DFT results

According to r2SCAN+rVV10, VO(OiPr)3 adsorbed on α-cristobalite SiO2(101) with 4.9 single silanols per nm² (coverage 0.61 per nm², intact) (remark: this method missed its lab check) has an adsorption energy (negative if bound) of -1.36 eV.
According to LDA on r2SCAN geometries, the γ-line for a rigid shift of 1/2[110] on the (001) plane of cadmium(II) selenide (F$\bar{4}$3m) (between atomic planes 1.53 Å apart) (remark: not checked against measurements) has a unstable stacking fault energy (also relaxed sideways) of 1053 mJ/m².
According to r2SCAN meta-GGA, ScRhGe (Pnma) (r2SCAN structure, axes b < a < c) has a ballistic conductance per area (across the (111) plane) of 0.300 ×10¹⁵ S/m².
At the transition-state theory on rev-vdW-DF2//r2SCAN+rVV10 level, the reaction N-H* + MoO2Cl2 → N-MoO2Cl* + HCl at a full inhibitor layer of trichloro(propyl)silane (bound by Si(nPr)Cl3 + H* → SiC3H7Cl2* + HCl; 2.6 per nm²) on amorphous Si3N4 with 4.3 NH2 and 4.3 NH per nm² (1.16 nm² cell, gas at 10 Pa) (remark: not checked against measurements; from a constrained structure, not a true saddle; its edge-sharing tetrahedra may be unusually reactive; one patch of a glass that a learned potential made; the products lie above the transition state; the slab has a lower form; with estimated vibrations) shows a log10 of the net rate per site in s⁻¹, ignoring competing reactions (250 °C) of -6.6, a log10 of the net rate per site in s⁻¹, ignoring competing reactions (400 °C) of -5.2 and a log10 of the net rate per site in s⁻¹, ignoring competing reactions (550 °C) of -4.3.